## a-HfO₂ with a surface OH coverage of 6.7 per nm², ZrCl4 adsorbed on a full inhibitor layer of aniline (bound by aniline + OH* → C6H6N* + H2O; 4.2 per nm²), 1.19 nm² supercell, gas pressure 10 Pa
transition-state theory on rev-vdW-DF2//r²SCAN+rVV10 results
remark: not checked against measurements; one patch of a glass that a learned potential made; with estimated vibrations
common logarithm of the fraction of sites occupied by the intact molecule at equilibrium at 250 °C, disregarding reactions: -9.8